Computed values

r2SCAN run on La4IrCu2Si3HI (P3m1, no. 156) finished: shear modulus = 37 GPa, elastic modulus (E) = 96 GPa
r2SCAN+rVV10 run on RbCrTe2 (R-3m) finished: shear modulus = 23 GPa, elastic modulus (E) = 58 GPa
PBEsol run on TiTa5Re10N24 (C2/m, no. 12) finished: shear modulus = 149 GPa, elastic modulus (E) = 375 GPa
r2SCAN+rVV10 run on CaMgTe2 (R-3m, no. 166) finished: shear modulus = 28 GPa, elastic modulus (E) = 71 GPa
PBEsol run on ScTiTaOs4Al (P4/mmm, no. 123) finished: shear modulus = 123 GPa, elastic modulus (E) = 317 GPa
r2SCAN run on PdPt3Sc4O14 (R-3m) finished: shear modulus = 114 GPa, elastic modulus (E) = 293 GPa
r2SCAN+D3 run on CoSbSe (Pmn21, no. 31) finished: shear modulus = 81 GPa, elastic modulus (E) = 197 GPa
r2SCAN run on Ni4H3 (I4/mmm, no. 139) finished: shear modulus = 80 GPa, elastic modulus (E) = 214 GPa
r2SCAN run on CoIrZnAl (F-43m, no. 216) finished: shear modulus = 94 GPa, elastic modulus (E) = 242 GPa
LDA run on Y3Cu5 (Cmcm, no. 63) finished: shear modulus = 25 GPa, elastic modulus (E) = 69 GPa
r2SCAN run on Mn2GaB2 (Cmmm, no. 65) finished: shear modulus = 106 GPa, elastic modulus (E) = 253 GPa
r2SCAN+rVV10 run on GeTeSe (I212121, no. 24) finished: shear modulus = 12 GPa, elastic modulus (E) = 31 GPa
r2SCAN run on Ti2PdHg (P4/nmm, no. 129) finished: shear modulus = 39 GPa, elastic modulus (E) = 106 GPa
r2SCAN run on Cs2Hf7O15 (C2/m) finished: shear modulus = 24 GPa, elastic modulus (E) = 60 GPa
r2SCAN run on NiAs-type CuSn (P63/mmc) finished: shear modulus = 42 GPa, elastic modulus (E) = 108 GPa
r2SCAN run on MnNi2 (C2/m, no. 12) finished: shear modulus = 96 GPa, elastic modulus (E) = 243 GPa
r2SCAN run on CsBe2ScAl6V2O18 (R-3m, no. 166) finished: shear modulus = 44 GPa, elastic modulus (E) = 106 GPa
r2SCAN run on YbPtZnGa (Pnma, no. 62) finished: shear modulus = 31 GPa, elastic modulus (E) = 83 GPa
r2SCAN run on Ni3O4 (Cmmm) finished: shear modulus = 86 GPa, elastic modulus (E) = 220 GPa
r2SCAN run on YSnGe (Cmcm, no. 63) finished: shear modulus = 45 GPa, elastic modulus (E) = 111 GPa
r2SCAN+rVV10 run on Sr3PBr3 (I4132) finished: shear modulus = 15 GPa, elastic modulus (E) = 36 GPa
r2SCAN run on NaMgTaIr (P4/nmm, no. 129) finished: shear modulus = 26 GPa, elastic modulus (E) = 65 GPa
r2SCAN+rVV10 run on RhOsSbTeS2 (P21, no. 4) finished: shear modulus = 97 GPa, elastic modulus (E) = 239 GPa
r2SCAN run on MgZrNi4 (F-43m, no. 216) finished: shear modulus = 78 GPa, elastic modulus (E) = 201 GPa
r2SCAN run on NdNiSi2 (Cmcm, no. 63) finished: shear modulus = 74 GPa, elastic modulus (E) = 184 GPa
r2SCAN run on Lu5Sc5Ir8Si20 (Amm2, no. 38) finished: shear modulus = 64 GPa, elastic modulus (E) = 167 GPa
PBEsol run on Cr2TiN2H (P-3m1, no. 164) finished: shear modulus = 167 GPa, elastic modulus (E) = 422 GPa
r2SCAN+rVV10 run on Zn3In3GaAs4Te3 (R3, no. 146) finished: shear modulus = 28 GPa, elastic modulus (E) = 73 GPa
r2SCAN+rVV10 run on In3Ga4O9(AsO4) (R-3, no. 148) finished: shear modulus = 59 GPa, elastic modulus (E) = 155 GPa
r2SCAN run on Sc2ZrN2 (Immm, no. 71) finished: shear modulus = 108 GPa, elastic modulus (E) = 266 GPa
r2SCAN run on Sc9Al (Amm2, no. 38) finished: shear modulus = 33 GPa, elastic modulus (E) = 83 GPa
r2SCAN run on Zr6SiSb2 (P-6, no. 174) finished: shear modulus = 57 GPa, elastic modulus (E) = 148 GPa